DFT results

When monoclinic Al5As2P3 (space group Cm) is calculated with HSE06 hybrid DFT, the computed band gap is 2.1 eV.
We ran HSE06 hybrid DFT on rhombohedral Ba2STe (space group R-3m) (with the lattice vectors of Pb2STe) and found that its computed band gap is 1.6 eV.
When KNaGe2H6 (space group Pm) is calculated with HSE06 hybrid DFT, the computed band gap is 2.9 eV.
We ran DSH on FeO4 (space group I-42m) (at 6 GPa) and found that its computed band gap is 1.9 eV.
When tetragonal As2In4NP (space group P-4m2) is calculated with r2SCAN meta-GGA, the computed band gap is 0.0 eV.
When TaWS2Se2 (space group P3m1) (+3% biaxial strain in the (0001) plane, other dimensions held) is calculated with HSEsol, the computed band gap is 0.0 eV.
When tetragonal In5P4Sb (space group I-4m2) is calculated with LC-ωPBE, the computed band gap is 5.5 eV.
When tetragonal Pd2Si4TaV (space group P4/mmm) is calculated with N12, the computed band gap is 0.0 eV.